Calculated properties

| Compound | Case | Method | Remark | Net Mo growth per cycle (300 °C) [atoms/nm²] |
|---|---|---|---|---|
| thermal ALD of Mo on Mo(110) from MoHCp(CO)3, then NH3, then H2 | doses: 10 Pa for 2 s then 100 Pa for 10 s then 100 Pa for 10 s, with 5 s purges | a mean-field microkinetic model on optB88-vdW//rev-vdW-DF2 (worse than guessing on published processes) | this model missed its lab check; the model has no sink for the precursor's carbon, so any that stays limits growth; no growth of Mo, with solid C favoured; that may be false, as this functional puts deposition too far uphill | 0.0094 |